Simulation summary

Calculations on Rh$_2$Ni$_2$Mg$_3$In (space group Fmmm, no. 69) with optB88-vdW yield a mean atomic volume of 15.2 Å3/atom.